a mean-field microkinetic model on r2SCAN+rVV10//rev-vdW-DF2 (worse than guessing on published processes) gives thermal ALD of MoSi2 on Si-terminated tetragonal MoSi2(112) from MoCl5, then SiH3Cl (doses: 10 Pa for 2 s then 100 Pa for 10 s, with 5 s purges) (remark: this model missed its lab check; some by-products' volatility is assumed; saturation is unsure, as dense layers rebuild the surface; no growth of MoSi2, with solid MoCl2 favoured; that may be false, as this functional puts deposition too far uphill) a net Mo atom uptake per ALD cycle at 200 °C of -0.079 atoms/nm² and a net Si atom uptake per ALD cycle at 200 °C of -0.16 atoms/nm². LC-ωPBE-D3(BJ)/SMD//B3LYP-D4 gives the aqueous cleavage of the Si-O bond of Si(OH)2-O in the ring Si(OH)2O(SiH2O)2 (a cluster model of strained SiO2) by acid hydrolysis with H3O⁺ (with 3 extra explicit water molecules and 1 M etchant, via an associative route) (remark: this method missed its lab check; probably too high, as the hydronium must stay beside the bond) an overall free-energy barrier ΔG‡ (25 °C, largest climb from the reactants or any earlier minimum) of 95.7 kJ/mol and a log10 of the reaction rate per bond in 1/s from the Eyring equation at 25 °C with 1 M etchant of -4.0. r²SCAN gives a W-for-Si substitution (W(Si)) in CoSi (space group P2_13) a relaxation volume V_rel calculated with a supercell of 216 lattice sites of 6.8 Å^3, a shortest defect–Co distance of 2.40 Å, an off-center displacement of the W defect atom of 0.07 Å and a Bader charge of the W defect atom of 0.82 e. detailed balance with unit sticking on optB88-vdW//rev-vdW-DF2 gives Al(N(CH3)2)Cl2 on the Al/Ni-terminated NiAl(110) surface (remark: the same calculation in rev-vdW-DF2 missed its lab check on binding energies) a log10 of the thermal desorption rate constant k_des in s⁻¹ at 200 °C of -5.1, a log10 of the thermal desorption rate constant k_des in s⁻¹ at 300 °C of -1.1 and a log10 of the thermal desorption rate constant k_des in s⁻¹ at 400 °C of 1.7. r2SCAN with HSE06 band edges gives a W-for-Si substitution (W(Si)) in ordered Ge0.25Si0.75 (space group P-4m2) (chemically ordered alloy, 1c position with a first shell of 4 Si at a mean radius of 2.36 Å) (remark: spin-orbit coupling matters here, and is left out; less sure for a partly filled d or f shell; a charge may not be stable; this method missed its lab check) a transition level ε(0/1-) measured from the VBM of 0.83 eV and a transition level ε(0/1-) measured down from the CBM of 0.09 eV. r2SCAN on r2SCAN+rVV10 geometries gives an F atom (bonded to W, and to Ni of the surface) of intact adsorbed WF6 on pristine (010) facet of Pnma NiSi (smallest lattice constant b) (adsorption density 0.89 nm⁻²) (remark: the thin slab distorts; the surface is metastable, as it has a lower form; partly dissociated, with a bond stretched by over 18%; at best metastable, as a reacted form is lower) a ground-state QTAIM charge of F of -0.67 e, a Bader charge on core-ionised F, counting the hole's positive charge of -0.03 e and a ΔN_Bader of the adsorbate (core-hole state minus ground state, overestimates charge transfer) of 0.68. HSE predicts that Pt on Ga's site in InGaZnO4 (space group P2/m) (Ga and Zn ordered in rows, charge +2, spin 1/2, about C1 symmetry, nucleus: O with 1 Pt at 1.91 Å, 1 Ga at 1.93 Å and 1 Zn at 2.13 Å, 1.91 Å from the atom with the most spin) has a PAW-sphere p spin population of the atom of 0.110 electrons. harmonic transition-state theory on r2SCAN+rVV10//rev-vdW-DF2 predicts that the elementary step SiBr3* + * → SiBr2* + Br* on W(110) (remark: the same calculation in rev-vdW-DF2 missed its lab check on barriers; a reactant or product has no intact minimum; further bonds break past the saddle) has a log10 k_f(200 °C) in s⁻¹ of 12.3, a log10 k_f(300 °C) in s⁻¹ of 12.3 and a log10 k_f(400 °C) in s⁻¹ of 12.3. r2SCAN+rVV10 predicts that dimethylaluminium chloride adsorbed on adsorbate-free Ni(100) (coverage 1.04 per nm², reacted: split into AlCH3 (on Ni), CH3 (on Ni) and Cl (on Ni), 1 Al-C and 1 Al-Cl bonds opened) (remark: this method missed its lab check; counts from the monomer, though the vapour can be largely dimers; other products may be lower) has an energy of reactive adsorption from the gas phase, negative for exothermic adsorption of -3.05 eV. harmonic transition-state theory on RPBE//rev-vdW-DF2 gives the surface reaction SiI_ads → I_ads + Si_ads on the Si termination of PtSi(011) (unit cell with b < a < c) a log10 k_f(200 °C) in s⁻¹ of 10.9, a log10 k_f(300 °C) in s⁻¹ of 11.2, a log10 k_f(400 °C) in s⁻¹ of 11.4 and a log10 of the reverse reaction rate per site in s⁻¹ at unit coverages and 300 °C of 8.1. r2SCAN+rVV10 gives the reaction Hf(NMe2)4 → C8H23HfN4* + H* (by C-H scission; Hf(NMe2)4 = tetrakis(dimethylamido)hafnium) at a full inhibitor layer of 2,2,6,6-tetramethyl-3,5-heptanedione (enol) (bound by Hthd → C11H19O2* + ½ H2; 1.9 per nm²), less one molecule per cell, on bare Ru(0001) (1.57 nm² cell) an interatomic distance between the reacting carbon and hydrogen atoms at the transition state of 1.60 Å, an interatomic distance between the reacting hydrogen and ruthenium atoms at the transition state of 1.76 Å and an interatomic distance between the reacting carbon and ruthenium atoms at the transition state of 2.44 Å. ωB97X-D3(BJ) predicts that gaseous Hf(NH2)(NMe2)3 (name: amidotris(dimethylamido)hafnium) has a Hirshfeld charge q(Hf) of 0.71 e, a Hirshfeld charge on the NH2 ligand of -0.22 e, a least positive Hirshfeld partial charge on a dimethylamido (NMe2) ligand of -0.18 e and a most positive Hirshfeld fragment charge of a dimethylamido (NMe2) ligand of -0.15 e.